- Zr3Ni4SiGe3 in Imm2: PBEsol enthalpy of formation -0.83 eV/atom